Computed values

At the GGA-PBEsol level, a (010) slab of monoclinic K$_2$Sn$_3$Te$_5$ (space group C2/m) (d$_{slab}$ = 9.0 Å) shows an ionization potential of 4.5 eV.
According to rev-vdW-DF2, a sheet of H4Al2Si2O9 (space group P1) (1 layer) (remark: doubtful) has an ionization potential of 8.4 eV.
At the HSE06+D3 level, an ultrathin sheet of rhombohedral HfSn$_2$S$_3$Se$_3$ (space group R3) (N = 3 layers) (remark: doubtful) shows an ionization potential of 6.4 eV.
At the MS0 level, an ultrathin sheet of trigonal YHBrI (space group P$\bar{3}$m1) (N = 3 layers) (remark: doubtful) shows an ionization potential of 6.3 eV.
According to HSE, the (010) surface of Al5P4Sb (space group Cm) (4.0 Å film) has an ionization potential of 6.2 eV.
At the DFT-LDA level, a (100) slab of triclinic RbCl$_3$ (space group P$\bar{1}$) (d$_{slab}$ = 16.5 Å) shows an ionization potential of 7.0 eV.
According to HLE17, a (100) slab of orthorhombic Mg$_2$ZnO$_3$ (space group Cmc2$_1$) (d$_{slab}$ = 9.8 Å) has an ionization potential of 6.9 eV.
At the GGA-PBEsol level, a (11$\bar{2}$0) slab of rhombohedral CuGePS (space group R3m) (d$_{slab}$ = 9.3 Å) shows an ionization potential of 5.0 eV.
At the r²SCAN level, a (11$\bar{2}$0) slab of hexagonal KBaSb (space group P6$_3$/mmc) (d$_{slab}$ = 11.9 Å) shows an ionization potential of 2.7 eV.
At the r²SCAN level, the (100) surface of Cs3AgF4 (space group Immm) (10.1 Å film) shows an ionization potential of 3.1 eV.
According to r²SCAN, a neutral vacancy on the Cu sublattice in a sheet of Cu$_2$CrS$_4$ (28-site supercell) has an ionization potential of 5.7 eV.
According to HSE, a (11$\bar{2}$0) slab of hexagonal RbAuTe (space group P6$_3$/mmc) (d$_{slab}$ = 7.0 Å) has an ionization potential of 4.7 eV.
According to r²SCAN, a (11$\bar{2}$0) slab of rhombohedral BaHfP$_2$ (space group R$\bar{3}$m) (d$_{slab}$ = 7.8 Å) has an ionization potential of 3.4 eV.
According to mBEEF, a thin (11$\bar{2}$0)-oriented layer of MgCu$_2$Se$_2$ (≈8-Å-thick layer, indices in the ordered crystal's lattice basis) has an ionization potential of 5.1 eV.
At the HSE level, a (010) slab of orthorhombic Na$_2$AuCoO$_4$ (space group Amm2) (d$_{slab}$ = 3.6 Å) (remark: not the ground state) shows an ionization potential of 5.9 eV.
According to r²SCAN, a (001) slab of monoclinic RbTiSe$_2$ (space group C2/c) (d$_{slab}$ = 8.3 Å) has an ionization potential of 4.3 eV.